DFT results

Calculations on a 7-layer stack of BN in Ab Bc Ca Ab Bc Ca Ab stacking (sites lettered from the bottom, anions in capitals) with rev-vdW-DF2 (remark: not checked against measurements) yield an avg. ESP at layer 2 atoms minus avg. ESP at layer 1 atoms (bottom-up numbering) of 163.1 mV, an avg. ESP at layer 3 atoms minus avg. ESP at layer 2 atoms (bottom-up numbering) of 143.6 mV, an avg. ESP at layer 4 atoms minus avg. ESP at layer 3 atoms (bottom-up numbering) of 142.2 mV, an avg. ESP at layer 5 atoms minus avg. ESP at layer 4 atoms (bottom-up numbering) of 141.9 mV, an avg. ESP at layer 6 atoms minus avg. ESP at layer 5 atoms (bottom-up numbering) of 140.1 mV and an avg. ESP at layer 7 atoms minus avg. ESP at layer 6 atoms (bottom-up numbering) of 108.0 mV.

With RPBE//r²SCAN+rVV10, we obtain for the reaction SiHCl* → Si* + HCl(g) (elimination from an adsorbed fragment; the group's Cl leaves with one of its own H atoms) bridging neighbouring atoms of two dimers in one row (Ge and Ge) on otherwise clean Si(001)-2×1, with its top layer of Ge (2.36 nm² cell) (remark: not checked against measurements; a lower path may exist; the products lie above the transition state; the saddle covers only part of the step) a ΔE‡ (from the start of the path) of 1.09 eV and an overall activation energy, largest rise from any state to a later one, with desorption included of 1.30 eV.

Calculations on the carbon–vacancy complex (C_O–Vac_O) in ordered Hf₀.₅Zr₀.₅O₂ [#7] (polar orthorhombic phase, Hf and Zr in alternate (001) planes, charge +3, spin 1/2, on the O site with 1 Hf and 2 Zr at a mean 2.11 Å and the O site with 2 Hf and 1 Zr at a mean 2.11 Å, about C1 symmetry, nucleus: Hf with 5 O at 2.05 to 2.11 Å and 1 C at 2.19 Å, 2.19 Å from the atom with the most spin) with DD-PBE0 on HSE06 geometries yield a net unpaired spin inside the atomic Voronoi polyhedron of 0.044 electrons.

With scalar-relativistic MP2, we obtain for a single gas-phase pair of neutral Ca and Mo atoms (lowest electronic state found, classical scattering by the repulsive part of the potential, by centre-of-mass energy) (remark: not checked against measurements; less sure, as one determinant describes the pair poorly) a σMT(E = 100 eV) of 3.94 Å², a σMT(E = 300 eV) of 2.44 Å², a σMT(E = 1000 eV) of 1.30 Å² and a σMT(E = 3000 eV) of 0.638 Å².

With DFT (r2SCAN), we obtain for an O atom (bonded to 2 In and 1 Ga; 3.84 Å from the defect) at interstitial H (charge -1; as a hydroxyl; nearest metals Ga at 2.4 Å, Ga at 2.5 Å, In at 2.6 Å, Zn at 3.0 Å and In at 3.1 Å) in amorphous 5:1:3 indium-gallium-zinc oxide (remark: such values missed their lab check; a learned potential made the glass; it may ionize in a larger cell; metals trap two of the electrons, and in HSE06 such forms are almost never as stable as charge +1; includes a lasting rearrangement of the glass) a C_Q (e²qQ/h) of ¹⁷O of 5.32 MHz and an EFG asymmetry parameter η of 0.12.

Calculations on the reaction Ti(HCl)NCl2* → TiNCl2* + HCl* on N/Ti-terminated TiN(100) with harmonic transition-state theory on r²SCAN+rVV10//rev-vdW-DF2 (remark: the same calculation in rev-vdW-DF2 missed its lab check on barriers; a bond is so stretched that an adsorbate may be little more than its pieces; freeing the products takes more than this barrier; a reactant or product has no intact minimum) yield a 200 °C forward rate constant, log10(k/s⁻¹) of 11.5, a 300 °C forward rate constant, log10(k/s⁻¹) of 11.7 and a 400 °C forward rate constant, log10(k/s⁻¹) of 11.9.

With r²SCAN-D4/SMD//B3LYP-D4, we obtain for the aqueous cleavage of the Si-N bond of Si(OH)3-NHCH3 (a cluster model of SiCN) by OH⁻ (3 further explicit waters, etchant at 1 mol/L, associative path) (remark: this method missed its lab check; ωB97M-V's Si-N barriers are far below those from measured etch rates) a Gibbs free energy barrier at 25 °C (largest rise from the reactants or any preceding minimum) of 51.9 kJ mol⁻¹ and a base-10 logarithm of the per-bond Eyring rate in s⁻¹ at 25 °C and an etchant concentration of 1 mol L⁻¹ of 3.7.

Calculations on thermal ALD of Mo on Mo(110) from Mo(PhMe)2, then O2, then H2 (doses: 10 Pa for 2 s then 100 Pa for 10 s then 100 Pa for 10 s, with 5 s purges) with a mean-field microkinetic model on optB88-vdW//rev-vdW-DF2 (worse than guessing on published processes) (remark: this model missed its lab check; depends on steps whose barriers are unknown; the model has no sink for the precursor's carbon, so any that stays limits growth; saturation is unsure, as dense layers rebuild the surface; no growth of Mo, with solid MoO2 favoured; that may be false, as this functional puts deposition too far uphill; the lack of growth may be false, as a ligand can't leave in the model) yield a net Mo growth per cycle at 100 °C of 0.00 atoms/nm², a net Mo growth per cycle at 200 °C of 0.00 atoms/nm² and a net Mo growth per cycle at 300 °C of 0.00 atoms/nm².

With LAK on r²SCAN geometries, we obtain for a Ga atom (bonded to 5 O; to 4 O without the defect; 2.40 Å from the defect) at interstitial H (charge +1; as a hydroxyl; nearest metals Ga at 2.4 Å, Ga at 2.7 Å, Zn at 2.7 Å, Ga at 2.8 Å and Ga at 3.2 Å) in InGaZnO₄ with an amorphous structure (remark: such values missed their lab check; a learned potential made the glass; includes a lasting rearrangement of the glass) a gallium-71 quadrupolar coupling C_Q of -9.1 MHz.

Calculations on hydroxylated rutile SnO2(110), with 4.7 terminal OH and 4.7 bridging OH per nm², after adsorbing 3.1 HF per nm² (1.29 nm² cell) with RPBE//r²SCAN+rVV10 (remark: sensitive to the slab's thickness) yield a change in the vacuum level from the unmodified surface, with potentials aligned deep in the slab of -0.08 eV.

With HSE06 + transition-state theory with a kT/h prefactor, we obtain for silicon dangling bond with two Si neighbors and one O neighbor, near the interface between Si(001) and SiO₂ (1.2 Å into the Si from interface 1, total charge 0, reaction: Si-H → bare Si + H in a nearby bond) (remark: one path at one site in one model; this method missed its lab check) a decadic logarithm of the forward rate constant in 1/s, corrected for zero-point energy, at 125 °C of -23.3, a decadic logarithm of the forward rate constant in 1/s, corrected for zero-point energy, at 400 °C of -8.3, a log10 of the reverse-reaction rate per second with zero-point vibrational energy correction, 125 °C of 7.1 and a log10 of the reverse-reaction rate per second with zero-point vibrational energy correction, 400 °C of 9.7.

With r²SCAN+rVV10//rev-vdW-DF2, we obtain for Al/Rh-terminated RhAl(110) with adsorbed CH₃ (remark: the same calculation in rev-vdW-DF2 missed its lab check on binding energies) a harmonic free energy of adsorption at 10 Pa and 200 °C of -0.68 eV, a harmonic free energy of adsorption at 10 Pa and 300 °C of -0.44 eV and a harmonic free energy of adsorption at 10 Pa and 400 °C of -0.20 eV.

With rev-vdW-DF2, we obtain for the reaction SiF3CH3* → CH3* + SiF3* on Ni/Si-terminated NiSi(111) (remark: this method missed its lab check) an energy barrier for the surface reaction from the adsorbed initial state of 1.57 eV and an Ea,app (from the gas-phase reactant) of 1.26 eV.

Calculations on the reaction Rh(EtCp)(cod)* + O* → Rh(cod)* + cyclo[C(CH2CH3)(O)CHCHCHCH]* on Rh(111) (cod: 1,5-cyclooctadiene) with r²SCAN+rVV10//rev-vdW-DF2 (remark: this method puts whole depositions too far uphill; the slab's lower magnetic state isn't used) yield a ΔE of reaction with adsorbates at infinite separation of -1.15 eV.

With CCSD(T)//ωB97X-D3(BJ), we obtain for the gas-phase DEA channel ZnCl(NSi₂H₆) + e⁻ → ZnCl + NSi₂H₆⁻ (remark: not checked against measurements) a thermodynamic threshold (T = 0 K) of 1.10 eV.

With HSE06 on r²SCAN geometries, we obtain for an O atom (bonded to 4 In; 3.56 Å from the defect) at an O vacancy (charge 0; the missing O was bonded to 3 In; nearest metals In at 2.0 Å, In at 2.1 Å, In at 2.3 Å, In at 2.9 Å and Zn at 3.2 Å) in amorphous 10:1:1 indium-gallium-zinc oxide (remark: such values missed their lab check; a learned potential made the glass; it may ionize in a larger cell) a C_Q (e²qQ/h) of ¹⁷O of 1.40 MHz.

With rev-vdW-DF2, we obtain for the reaction between adsorbed Al(N(CH₃)₂)2 and adsorbed CuCl that yields adsorbed Al(N(CH₃)₂)2Cl and an adsorbed Cu atom on the Al-terminated (001) surface of θ-CuAl₂ (remark: this method missed its lab check; the barrier may be too low, as DFT didn't follow the whole path) an Ea relative to separately adsorbed reactants of 0.61 eV.

With RPBE, we obtain for Ru ad-cluster of 3 atoms on W(110) (lowest form found, unreacted with the surface) (remark: the same calculation in r2SCAN+rVV10 missed its lab check) a cluster binding energy per atom vs. separated adatoms on the surface (positive = bound) of -0.01 eV, a dissociation energy for loss of one atom as an isolated adatom of 0.13 eV, a formation energy per atom with respect to bulk metal of -0.14 eV and an average binding energy per atom of the supported cluster, free-atom reference (positive = bound) of 6.12 eV.

Calculations on an isolated pair of neutral Al and Ar atoms (lowest electronic state found, relative to the separate atoms) with scalar-relativistic PBE0 (remark: not checked against measurements) yield an interaction energy at a separation of 2.6 Å of 0.291 eV, an interaction energy at a separation of 2.8 Å of 0.143 eV, an interaction energy at a separation of 3 Å of 0.063 eV and an interaction energy at a separation of 3.25 Å of 0.015 eV.

With rev-vdW-DF2, we obtain for H* on Ru(0001) with 5.9 pre-adsorbed Cl* per nm² (1.02 nm² cell) (remark: this method missed its lab check on clean surfaces) an E_form (ref. H₂(g)) of -0.43 eV and an adsorption energy relative to that on the clean surface (positive = destabilized) of 0.19 eV.

With DFT (r2SCAN), we obtain for wurtzite AlN with 12.5% In and 12.5% Gd on the cation sublattice (stress-free, one quasi-random Al36In6Gd6N48 cell) a clamped static relative permittivity perpendicular to the c axis of 9.49 and a static k value along c at fixed strain of 11.51.

With B3LYP-D4/C-PCM with 12 explicit outer waters, we obtain for aqueous [GeCl3(OH)2]⁻ (trigonal bipyramidal, singlet) an average first-shell Ge–Cl distance of 2.307 Å, an average Ge–O(hydroxide) bond length of 1.798 Å, a nHB donated to outer-shell waters of 2 and a H-bond count with outer waters (solute as acceptor) of 5.

Calculations on a Hf atom (bonded to 6 O at 1.97 to 2.33 Å and 1 N at 2.54 Å; 2.5 Å into the amorphous HfO2 from the electrode's outer plane) in a stack of metal-insulator-metal stack (amorphous HfO₂, TiN(001) electrodes, O excess of 5.2 atoms/nm²) with r²SCAN ΔSCF (remark: atoms' shifts narrowly missed their lab check; one small model of the interface; the stack has a lower, rebuilt form; the shift's zero is unsure by a few tenths of an eV; the frozen core made Hf's shifts 21% too large in test molecules) yield a Hf 4f core-electron binding energy shift (ΔCEBE), zeroed at the mean for amorphous HfO₂ lying 3 to 5.5 Å from the metal of -0.41 eV.

Calculations on adsorbed WOCl₄ on Si-terminated tetragonal WSi₂(112) with rev-vdW-DF2 (remark: some starts fell apart, so it may be short-lived) yield a shortest adsorbate-to-substrate W–Si bond distance of 2.53 Å, a shortest W_ads–W_surf distance of 3.40 Å, a shortest adsorbate-to-substrate Cl–Si bond distance of 2.17 Å, a shortest adsorbate-to-substrate O–Si bond distance of 1.75 Å, a longest W-Cl bond length in the adsorbate of 2.78 Å and a W–O bond length in the adsorbate of 1.84 Å.